Calculated properties

crystal; symmetry; method; remark; elastic Debye temperature [K]
orthorhombic Ga₄AlPAs₄; Imm2; MACE-MPA-0 (machine-learned potential); -; 331.5
monoclinic PbGeSi₆C₆Sn₂; Pm; PET-OMAD-S (machine-learned potential); -; 401.3
SnSi; F-43m; PBE; -; 317.9
orthorhombic Mn₃Co₂IrGe₆; Cmmm; MACE-MPA-0 (machine-learned potential); -; 403.6
tetragonal In₂Ga₃PAs₄; I4̄m2; PBEsol; -; 300.3
orthorhombic MgCuAg; Imma; PET-OMat-S (machine-learned potential); -; 271.8
monoclinic MgSc₄In₂HfO₁₂; C2; MACE-MPA-0+D3(BJ) (machine-learned potential); -; 312.4
orthorhombic ScNb₂VB₄; Amm2; PBE; -; 782.7
rhombohedral ordered In₀.₈Al₀.₂P; R3m; PET-MAD-S 1.6 (machine-learned potential); -; 313.3
cubic Na₄Br₃F; Pm3̄m; PBE; -; 235.1
In2Sc3N5; C2/m; PET-MAD-S 1.6 (machine-learned potential); -; 654.6
monoclinic Ga₂Al₄As₃Sb₃; Pm; r2SCAN+D3(BJ); -; 327.1
monoclinic TaAsP; C2/m; PBEsol; -; 440.8
cubic ordered Zn₀.₂₅Cd₀.₇₅Te; P4̄3m; bond-order (force field); -; 183.5
cubic ordered In₀.₂₅Ga₀.₇₅Sb; P4̄3m; PBE; doubtful: the k-mesh, or the interpolation on it, may be too coarse; 190.5
HfTiN2; P4/mmm; PBEsol; -; 643.1
trigonal TaVC; P3m1; PBE; -; 481.6
tetragonal ordered Al₀.₅Ga₀.₅Sb; P4̄m2; PBE+D3; -; 273.0
monoclinic LaScTaNbO₈; Cm; SevenNet-l3i5 (machine-learned potential); -; 366.3
orthorhombic ordered GaP₀.₄As₀.₆; Imm2; MACE-MPA-0 (machine-learned potential); -; 340.2
monoclinic Ti₃Ta₂Ru₅; P2/m; MACE-MPA-0 (machine-learned potential); -; 325.4
monoclinic InGa₃Al₂As₂Sb₄; C2; MACE-MPA-0 (machine-learned potential); -; 189.7
orthorhombic RuC₂; Pmmn; PBEsol; -; 568.9
monoclinic Hf₃Zr₂SnO₂; C2; MACE-MPA-0 (machine-learned potential); -; 298.7